## MnAlIn in Imma, No. 74
HSE03 results
remark: not the ground state
energy of mixing from MnAl2 and MnIn2 in the P4/mmm structure: 64.72 meV/atom
Poisson's ratio (Hill average): 0.220
longitudinal speed of sound in a polycrystal: 4.323 km/s
transverse speed of sound in a polycrystal: 2.589 km/s
elastic Debye temperature: 308.5 K